Computed values

Task: estimate the HSE06 result for oxygen-vacancy–nitrogen complex near the interface of an amorphous HfO₂ film on amorphous InGa₃Zn₂O₈ (d_int = 2.5 Å (in a-InGa₃Zn₂O₈, from interface #1)) (remark: one site in one model; includes a wider rearrangement of the stack; a lower structure may be missing; its depth differs with its charge; not checked against measurements).
Answer: energy change on passivation, atoms exchanged with N₂ molecules, Fermi level at midgap of amorphous InGa₃Zn₂O₈ (negative if exothermic) 0.39 eV and energy of reaction for passivation from NH₃ with 3/2 H₂ given off, Fermi energy at midgap of amorphous InGa₃Zn₂O₈ (negative = exothermic) 1.50 eV

Task: estimate the HISS result for an O vacancy with added N near the interface of amorphous SiO2 on amorphous InGaZnO4 (1.3 Å into the amorphous InGaZnO4 from interface 1) (remark: one site in one model; a lower structure may be missing; the passivant doesn't stay bonded at the defect; includes a wider rearrangement of the stack; an unsure charge correction; not checked against measurements).
Answer: energy change on passivation, atoms exchanged with N₂ molecules, Fermi level at midgap of amorphous InGaZnO₄ (negative if exothermic) 2.62 eV and energy of reaction for passivation from NH₃ with 3/2 H₂ given off, Fermi energy at midgap of amorphous InGaZnO₄ (negative = exothermic) 3.85 eV

Q: What does HSE06 give for oxygen-vacancy–nitrogen complex near the interface of an amorphous HfO₂ film on amorphous InGaZn₄O₇ (d_int = 1.8 Å (in a-InGaZn₄O₇, from interface #1)) (remark: one site in one model; a lower structure may be missing; includes a wider rearrangement of the stack; not checked against measurements)?
A: The energy change on passivation, atoms exchanged with N₂ molecules, Fermi level at midgap of amorphous InGaZn₄O₇ (negative if exothermic) is 1.41 eV and the energy of reaction for passivation from NH₃ with 3/2 H₂ given off, Fermi energy at midgap of amorphous InGaZn₄O₇ (negative = exothermic) is 2.52 eV.

Task: estimate the HSE06 result for oxygen-vacancy–nitrogen complex near the interface of an amorphous Al₂O₃ film on amorphous In₃GaZn₂O₈ (d_int = 5.2 Å (in a-Al₂O₃, from interface #1)) (remark: one site in one model; a nearby site is lower; a lower state of another sort isn't counted; a lower structure may be missing; not checked against measurements).
Answer: energy change on passivation, atoms exchanged with N₂ molecules, Fermi level at midgap of amorphous In₃GaZn₂O₈ (negative if exothermic) 3.00 eV and energy of reaction for passivation from NH₃ with 3/2 H₂ given off, Fermi energy at midgap of amorphous In₃GaZn₂O₈ (negative = exothermic) 4.11 eV

Q: What does HSE06 give for oxygen-vacancy–nitrogen complex near the interface of an amorphous Al₂O₃ film on amorphous InGaZn₄O₇ (d_int = 1.9 Å (in a-Al₂O₃, from interface #1)) (remark: one site in one model; a lower structure may be missing; includes a wider rearrangement of the stack; not checked against measurements)?
A: The energy change on passivation, atoms exchanged with N₂ molecules, Fermi level at midgap of amorphous InGaZn₄O₇ (negative if exothermic) is 2.51 eV and the energy of reaction for passivation from NH₃ with 3/2 H₂ given off, Fermi energy at midgap of amorphous InGaZn₄O₇ (negative = exothermic) is 3.62 eV.

Task: estimate the r2SCAN result for an O vacancy with added N near the interface of orthorhombic Hf0.5Zr0.5O2(100) on amorphous SiO2 (0.7 Å beyond interface 1, inside orthorhombic Hf₀.₅Zr₀.₅O₂) (remark: one site in one model; not checked against measurements).
Answer: passivation reaction energy (negative if exothermic) exchanging atoms with N2 molecules (Fermi level at mid-gap of orthorhombic Hf0.5Zr0.5O2) 1.74 eV and passivation reaction energy (negative if exothermic) from NH3, releasing 3/2 H2 (Fermi level at mid-gap of orthorhombic Hf0.5Zr0.5O2) 2.73 eV

Q: What does r2SCAN give for an O vacancy with added N near the interface of amorphous HfO2 on amorphous In2O3 (2.4 Å into the amorphous In2O3 from interface 1) (remark: one site in one model; a lower structure may be missing; includes a wider rearrangement of the stack; not checked against measurements)?
A: The energy change on passivation, atoms exchanged with N₂ molecules, Fermi level at midgap of amorphous In₂O₃ (negative if exothermic) is 2.02 eV and the energy of reaction for passivation from NH₃ with 3/2 H₂ given off, Fermi energy at midgap of amorphous In₂O₃ (negative = exothermic) is 3.01 eV.

Q: What does HISS give for an O vacancy with added N near the interface of amorphous Al2O3 on amorphous InGaZnO4 (1.6 Å into the amorphous InGaZnO4 from interface 2) (remark: one site in one model; includes a wider rearrangement of the stack; a lower structure may be missing; an unsure charge correction; not checked against measurements)?
A: The energy change on passivation, atoms exchanged with N₂ molecules, Fermi level at midgap of amorphous InGaZnO₄ (negative if exothermic) is 2.90 eV and the energy of reaction for passivation from NH₃ with 3/2 H₂ given off, Fermi energy at midgap of amorphous InGaZnO₄ (negative = exothermic) is 4.13 eV.

Task: estimate the HISS result for oxygen-vacancy–nitrogen complex near the interface of an amorphous HfO₂ film on amorphous In₃GaZn₂O₈ (d_int = 0.1 Å (in a-HfO₂, from interface #1)) (remark: one site in one model; a lower structure may be missing; includes a wider rearrangement of the stack; not checked against measurements).
Answer: energy change on passivation, atoms exchanged with N₂ molecules, Fermi level at midgap of amorphous In₃GaZn₂O₈ (negative if exothermic) 2.20 eV and energy of reaction for passivation from NH₃ with 3/2 H₂ given off, Fermi energy at midgap of amorphous In₃GaZn₂O₈ (negative = exothermic) 3.43 eV